intermediate of the gas-phase reaction Hf(MeCp)2(CH3)2 + HOSiH2OSiH2OH → Hf(OSiH2OSiH2OH)(MeCp)(CH3)2 + MeCpH, singlet, whose only reacting bonds are the old H-O and the new Hf-O and the new H-C; path: direct proton transfer from the second OH; second reactant: a molecular model of a pair of neighbouring silanols; surface modeled: silica; MeCpH: 1-methylcyclopentadiene; ωB97X-D3(BJ); Hf–C separation for the bond that undergoes scission in the reaction: 4.05 angstrom; bond order (Mayer) of the Hf–C bond broken on going from reactants to products: 0.03; H-O distance (shorter bond that the reaction breaks): 0.98 Å; H-O Mayer bond order (shorter bond that the reaction breaks): 0.83; H-O distance (longer bond that the reaction breaks): 2.95 Å; H-O Mayer bond order (longer bond that the reaction breaks): 0.00
BF3 on Ru(0001) with one hcp-hollow O per four surface Ru atoms in a (2×2) arrangement, non-dissociative adsorption, θ = 0.99 nm⁻²; rev-vdW-DF2; shortest interfacial B-O bond, adsorbate B to substrate O: 1.56 angstrom
amorphous 4:1:1 indium-gallium-zinc oxide, O atom (bonded to 1 Ga and 3 Zn at 1.83 to 2.19 Å), defect-free, melt-quenched sample 1; r²SCAN with semicore states (remark: such values missed their lab check; a learned potential made the glass); ¹⁷O quadrupolar coupling constant C_Q: -1.37 MHz
diamond cubic Si (Fd-3m), Te on Si's site next to a vacancy of Si, charge +1, spin 1/2, about Cs symmetry, nucleus: Te with 3 Si at 2.59 to 2.60 Å, part of the defect, 3.74 Å from the atom with the most spin; r²SCAN on HSE06 geometries (remark: the isotropic part lacks core polarization; in a test radical the isotropic part was over 25% off the all-electron value); isotropic ¹²⁵Te hyperfine coupling a: -168 MHz; axial ¹²⁵Te hyperfine coupling b (A∥ = a + 2b): 8.13 MHz
gaseous SiCpCl3⁺, doublet, cation of: trichloro(cyclopentadienyl)silane; ωB97X-D3(BJ); shortest Si–C bond length (central atom to ligand): 1.932 angstrom; largest Si–C separation between centre and ligand: 3.667 angstrom; Si–Cl interatomic distance (central atom to ligand): 2.002 angstrom; smallest Cl–Si–Cl bond angle: 112 degrees; largest angle subtended at Si by two Cl atoms: 113 degrees; θ_min(Cl–Si–Cp): 84 degrees
amorphous Ga-Zn oxide (Ga:Zn = 2:1), O atom (bonded to 3 Ga; 2.54 Å from the defect) at interstitial H (charge +1; as a hydroxyl; nearest metals Ga at 2.4 Å, Zn at 2.5 Å, Zn at 2.5 Å, Ga at 2.7 Å and Ga at 2.8 Å); DFT-r2SCAN (remark: not checked against measurements; a learned potential made the glass; without the cell's charged background, about 0.2 eV higher per unit of positive charge; with the core hole its sign may differ); O 1s XPS binding energy shift (initial-state approximation) referenced to the mean of all O sites in the defect-free film: 0.80 eV; defect-induced initial-state shift in the O 1s binding energy of the same atom: 0.09 eV
gas-phase dissociative ionization e⁻ + Mn(MeCp) → Mn⁺ + MeCp + 2 e⁻; CCSD(T)//ωB97X-D3(BJ) (remark: not checked against measurements); 0 K thermochemical threshold energy: 9.87 eV
amorphous 1:3:6 indium-gallium-zinc oxide, Zn atom (bonded to 4 O; 2.35 Å from the defect) at interstitial H (charge -1; as a hydroxyl; nearest metals Zn at 2.4 Å, Zn at 2.4 Å, Zn at 2.6 Å, Zn at 2.7 Å and In at 2.7 Å); HSE06 on r²SCAN geometries (remark: such values missed their lab check; a learned potential made the glass; it may ionize in a larger cell; metals trap two of the electrons, and in HSE06 such forms are almost never as stable as charge +1); ⁶⁷Zn quadrupolar coupling constant C_Q: 10.4 MHz